Simulation summary

B3LYP-D4/C-PCM with 12 explicit outer waters run on [Zr(H2NSO3)(OH)3(H2O)3]⁰(aq), capped octahedral, singlet, ligand bound by 1 sulfuryl O; ligand, in any protonation state: sulfamate finished: mean bond length from Zr to the ligand's sulfuryl O = 2.254 Å, mean Zr–O(hydroxo) distance = 2.060 Å, mean Zr–O(H2O) bond length = 2.296 Å, number of hydrogen bonds accepted from the solute by outer-shell water molecules = 6, number of hydrogen bonds donated to the solute by outer-shell water molecules = 6
r²SCAN run on amorphous InGaZnO4 of low density (4.75 g/cm³), O atom (bonded to 3 In; 3.36 Å from the defect) at an O vacancy holding two H (charge +2; as one H on metal and a hydroxyl; the missing O was bonded to 1 In and 3 Zn; nearest metals Zn at 1.9 Å, In at 1.9 Å, Zn at 2.0 Å, Zn at 3.1 Å and Zn at 3.2 Å) (remark: such values missed their lab check; a learned potential made the glass) finished: ¹⁷O quadrupole coupling C_Q (eQV_zz/h) = 5.62 MHz, asymmetry parameter η of the electric field gradient tensor = 0.37
r²SCAN run on In-Ga-Zn oxide (amorphous, 1:1:2 metal atomic ratio), Ga atom (neighbours O at 1.81, 1.83 and 1.87 Å; nearest metal Zn at 2.77 Å; 1.87 Å from the defect) with the most spin in its sphere at an O vacancy (charge +1; the missing O was bonded to 1 In, 1 Ga and 2 Zn; nearest metals Ga at 1.9 Å, Zn at 1.9 Å, In at 2.1 Å, Zn at 2.4 Å and In at 3.3 Å) (remark: not checked against measurements; a learned potential made the glass; it may ionize in a larger cell; this method's Ga and In couplings were 30 to 70% too small in two measured radicals; the isotropic part lacks core polarization; this form is never the stable one in HSE06) finished: ⁶⁹Ga Fermi-contact hyperfine constant = 1004 MHz, ⁶⁹Ga hyperfine tensor principal component with the smallest absolute value = 950 MHz, intermediate-magnitude principal value of the ⁶⁹Ga hyperfine tensor = 953 MHz, largest-magnitude principal value of the ⁶⁹Ga hyperfine tensor = 1110 MHz
scalar-relativistic ωB97M-V run on zinc–indium neutral-atom pair in isolation, lowest electronic state found, classical scattering by the repulsive part of the potential, by centre-of-mass energy (remark: not checked against measurements) finished: σm at 100 eV = 4.45 Å², σm at 300 eV = 2.85 Å², σm at 1000 eV = 1.54 Å², σm at 3000 eV = 0.816 Å²
HSE06 on r²SCAN geometries run on amorphous Ga-Zn oxide (Ga:Zn = 1:5), Zn atom (bonded to 4 O; 2.93 Å from the defect) at interstitial H (charge +1; as a hydroxyl; nearest metals Zn at 2.3 Å, Zn at 2.4 Å, Zn at 2.5 Å, Zn at 2.7 Å and Zn at 2.7 Å) (remark: such values missed their lab check; a learned potential made the glass; includes a lasting rearrangement of the glass) finished: C_Q (e²qQ/h) of ⁶⁷Zn = 20.1 MHz
GGA-PBEsol run on rutile-type TiO2 with 4 Te substituted for Ti per 8 formula units, one quasi-random cell, stress-free, space group P1, the ideal rutile cell's axes a ≤ b (remark: not checked against measurements; functionals give different forms of the rutile cell) finished: lattice constant a = 4.822 Å, b = 4.861 Å, c = 3.247 Å, cell volume divided by the number of formula units = 37.97 Å³, largest cell-angle deviation Δθ_max from 90° = 2.6 °
ωB97M-V//r²SCAN+rVV10 run on amorphous SiO2 with 4.1 OH/nm², reaction ethanedithiol → C2H5S2* + H* (by S-H scission, opening one of the surface's Si-O bonds; ethanedithiol = 1,2-ethanedithiol), 1.45 nm² cell (remark: r2SCAN+rVV10 missed its lab check on barriers; one patch of a glass that a learned potential made; the slab has a lower form) finished: activation barrier from the adsorbed state = 1.66 eV, ΔETS (vs. separated reactants) = 0.78 eV
transition-state theory on HSE06-D3(BJ)//r²SCAN+rVV10 run on amorphous TiO2 with 4.1 OH/nm², HfCl4 adsorbed on a full inhibitor layer of bis(dimethylamino)dimethylsilane (bound by SiMe2(NMe2)2 + H* → SiC4H12N* + C2H7N; 2.0 per nm²), 1.46 nm² cell (remark: not checked against measurements; one patch of a glass that a learned potential made; with estimated vibrations) finished: Arrhenius Ea for molecular desorption at 250 °C = 1.45 eV, log10 k_des (k_des in s⁻¹) for desorption of the intact molecule at 150 °C = 0.5, log10 k_des (k_des in s⁻¹) for desorption of the intact molecule at 250 °C = 3.8, log10 k_des (k_des in s⁻¹) for desorption of the intact molecule at 350 °C = 6.1
CCSD(T)//ωB97X-D3(BJ) run on O-atom loss on electron ionization of gaseous TaOCl (products: TaCl⁺ + O + 2 e⁻) (remark: not checked against measurements; a large triples correction; a ground state's spin is unsure; lacks the spin-orbit correction) finished: thermochemical onset at 0 K = 15.41 eV
LAK on r²SCAN geometries run on In-Ga-Zn oxide (amorphous, 2:3:1 metal atomic ratio), In atom (bonded to 5 O and 1 H; to 6 O without the defect; 1.94 Å from the defect) at an O vacancy holding one H (charge +1; as H on metal; the missing O was bonded to 1 In and 2 Ga; nearest metals Ga at 2.0 Å, In at 2.0 Å, Ga at 2.4 Å, Ga at 3.5 Å and Zn at 3.5 Å) (remark: such values missed their lab check, which had only other elements; a learned potential made the glass) finished: indium-115 quadrupolar coupling C_Q = 193 MHz
r²SCAN-D4/SMD//B3LYP-D4 run on the aqueous cleavage of the Si-O bond of SiF2-O in the ring SiF2O(SiH2O)2 (a cluster model of strained SiO2) by HF2⁻, 3 further explicit waters, etchant at 1 mol/L, associative path (remark: this method missed its lab check) finished: effective activation Gibbs energy at 25 °C (maximum rise above the lowest preceding minimum, reactants included) = 16.9 kJ/mol, per-bond log10 TST rate (rate in s⁻¹) for 1 M etchant at T = 25 °C = 9.8
r²SCAN run on wurtzite GaN, Rh atom occupying a Ga lattice site (Rh_Ga), in its lowest form at each charge (remark: not checked against measurements) finished: lowest eigenvalue of the elastic dipole tensor in charge state 0 (positive for lattice expansion) = 0.4 eV, median of the three elastic dipole tensor eigenvalues for the defect with charge 0 (positive when the crystal tends to expand) = 7.6 eV, largest eigenvalue of the defect force-dipole tensor at charge 0 (positive when the defect expands the lattice) = 7.6 eV
optB88-vdW//rev-vdW-DF2 run on the reaction RhCl(PF3)* → RhCl* + PF3* on Rh(111) precovered with 4.0 CO per nm², 1.01 nm² cell (remark: this method puts whole depositions too far uphill) finished: ΔE_rxn (species adsorbed separately) = -0.05 eV
r²SCAN-D4//ωB97X-D3(BJ) run on the gas-phase ion-pair formation e⁻ + Si(NMe2)(OMe)3 → Si(OMe)3⁺ + NMe2⁻ + e⁻ (remark: not checked against measurements) finished: thermochemical onset at 0 K = 9.81 eV
scalar-relativistic MP2 run on an isolated pair of neutral Al and K atoms, lowest electronic state found, relative to the separate atoms (remark: not checked against measurements) finished: E_int at R = 0.9 Å = 114.1 eV, E_int at R = 1 Å = 80.27 eV, E_int at R = 1.1 Å = 54.91 eV, E_int at R = 1.2 Å = 37.41 eV, E_int at R = 1.3 Å = 25.71 eV, E_int at R = 1.4 Å = 17.97 eV
B2GP-PLYP-D3(BJ)//ωB97X-D3(BJ) run on gas-phase electron-impact dissociative ionization Mo(CO)6 + e⁻ → CO⁺ + Mo(CO)5 + 2e⁻ (remark: not checked against measurements) finished: thermochemical onset at 0 K = 15.79 eV
r²SCAN run on amorphous In-Ga oxide (In:Ga = 1:5), O atom (bonded to 1 In and 2 Ga at 1.85 to 2.11 Å) (the higher in coupling of 2 such), defect-free, quenched sample 2 (remark: such values missed their lab check; a learned potential made the glass) finished: ¹⁷O quadrupole coupling C_Q (eQV_zz/h) = 5.17 MHz, asymmetry parameter η of the electric field gradient tensor = 0.43
r²SCAN on r²SCAN+rVV10 geometries run on bare Ir(111) slab, surface Ir atom (bonded to 9 Ir, and to O and Ru of the adsorbate; 0.1 Å above the adsorbate-free surface's top heavy atom) beside reacted RuO4 (split into O3Ru (on Ir) and O (on Ir)), coverage 0.98 per nm² (remark: other products may be lower) finished: initial-state Bader charge of Ir (no core hole) = 0.12 e, Ir Bader charge (core-hole state, incl. hole charge) = -0.04 e
rev-vdW-DF2 run on solid Zr(C7H13N2)2(NEt2)2 (C7H13N2 has SMILES CN=C(C)C=C(C)[N-]C), molecular crystal, space group P21/c, 4 formula units per primitive cell finished: ρ_calc = 1.271 g/cm³, lattice parameter (unique axis) = 14.228 Å
ωB97M-V/SMD//B3LYP-D4 run on transition state in the aqueous cleavage of the Si-O bond of Si(CH3)3-OSi(CH3)3 by acid hydrolysis with H3O⁺, 3 further explicit waters, etchant at 1 mol/L, direct path with no adduct; at this point: Si-O forms and Si-O breaks (remark: a structure keeps a stray imaginary mode) finished: Wiberg bond index of the Si–O bond to the leaving group = 0.46, IAO partial charge of the central Si = 1.51 e, partial charge on the leaving oxygen from intrinsic atomic orbital analysis = -0.81 e, Wiberg bond index (WBI) for the incipient Si–O bond = 0.16
r²SCAN+rVV10 run on Pca2_1 Hf0.5Zr0.5O2:(La,Y) with 3.12% La and 3.12% Y on the cation sublattice and 1.56% charge-compensating V_O on the O sublattice, stress-free, one quasi-random Hf15Zr15LaYO63 cell, uniform polarization reversal through the tetragonal structure finished: mean anion displacement relative to the cations = 0.526 Å, effective charge per anion over the polarisation reversal path = -1.96 e
r²SCAN-D4//ωB97X-D3(BJ) run on gas-phase dissociative ionization e⁻ + Ir(hfac)(CO) → Ir(hfac) + CO⁺ + 2 e⁻, hfac: hexafluoroacetylacetonato (remark: not checked against measurements) finished: thermochemical onset at 0 K = 17.12 eV
vdW-DF2 run on SiMe3Cl adsorbed on bare RuO2(110), coverage 0.85 per nm², intact (remark: the same calculation in r2SCAN+rVV10 missed its lab check; at best metastable, as a reacted form is lower in r2SCAN+rVV10) finished: adsorbate binding energy Eb (more negative = stronger binding) = -1.06 eV
r²SCAN run on ZnTe (F-43m), Li on Zn's site at the coherent twin boundary on (111), a rotation twin, charge -1 (remark: not checked against measurements) finished: dopant segregation energy at the site closest to the fault plane, taken from the side of the polar fault with the lower dopant energy, negative values meaning segregation is favored = -0.001 eV
HSE run on one N atom replacing one O atom in a-Ga2O3, at an O site originally bonded to Ga at 1.82 Å, Ga at 1.84 Å, Ga at 1.89 Å (remark: a learned potential made the glass; not checked against measurements, and a related check on crystals missed; a single hole may be bound too weakly; one site in one model) finished: effective correlation energy U = -0.50 eV
HSE06-D3//r²SCAN+rVV10 run on TaF5 on H-terminated Si(111), all top-layer Si dangling bonds capped by H, coverage 0.87 per nm², intact (remark: not checked against measurements; counts from the monomer, though the vapour can be largely dimers) finished: adsorbate binding energy Eb (more negative = stronger binding) = -0.54 eV
GGA-PBEsol run on polar Pca2₁ phase of ZrO2 with 6.25 cat.% Sc and compensating vacancies on 1.56% of O sites, stress-free, one quasi-random Zr30Sc2O63 cell, uniform polarization reversal with oxygen crossing the cation planes, through Pbcm (remark: not checked against measurements) finished: polarization reversal barrier = 135.2 meV per formula unit, energy of the switched state referenced to the as-built state, dopants staying on the same sites = 1.5 meV per formula unit, Ps = ΔP/2 along the c axis = 66.2 μC cm⁻²
PBE0-D3(BJ) run on gas-phase reaction Hf(vinyl)(NMe2)3 → HfH(NMe2)3 + C2H2 (remark: not checked against measurements) finished: ΔrH(298 K) = 199.9 kJ/mol, ΔrS(298 K, 1 bar) = 132 J/(mol K)
ωB97M-V//ωB97X-D3(BJ) run on gas-phase dissociative ionization e⁻ + AlMeBr → AlMe⁺ + Br + 2 e⁻ (remark: not checked against measurements) finished: thermochemical onset at 0 K = 10.49 eV
transition-state theory on r²SCAN-D4//PBE0-D3(BJ) with Lindemann falloff run on the gas-phase reaction Ir(MeCp)(chd) → IrH(chd) + cyclo[C(CH2)CHCHCHCH], chd: 1,3-cyclohexadiene (remark: the same calculation in ωB97M-V missed its lab check on main-group rates; the saddle lies below the separated products; a bond opens before this saddle, over an unknown barrier) finished: lg(k_upper / s⁻¹) at 300 °C, 100 Pa of N2 = -12.8
r²SCAN+rVV10 run on aniline adsorbed on bare monoclinic HfO2(-111), coverage 0.76 per nm², intact finished: shortest N-Hf bond length between adsorbate and surface = 2.44 Å, shortest H-bond distance r(H···O), adsorbate N-H donor = 2.16 Å, largest change in d(C–N) from the free to the adsorbed molecule = 0.046 Å, largest change in d(N–H) from the free to the adsorbed molecule = 0.019 Å
HSE06 + transition-state theory with a kT/h prefactor run on near-interface Si dangling bond with three O back-bonds at SiO2/Si-strained Si0.75Ge0.25(110), 4.3 Å into the amorphous SiO2 from interface 2, total charge 0, reaction: Si• + HF → Si-F + H (remark: one path at one site in one model; not checked against measurements) finished: log10 of the forward rate constant (s⁻¹) from the ZPE-corrected barrier at 125 °C = 5.0, log10 of the forward rate constant (s⁻¹) from the ZPE-corrected barrier at 400 °C = 8.5, log10 kr (s⁻¹, ZPE-corrected, T = 125 °C) = -9.9, log10 kr (s⁻¹, ZPE-corrected, T = 400 °C) = -0.3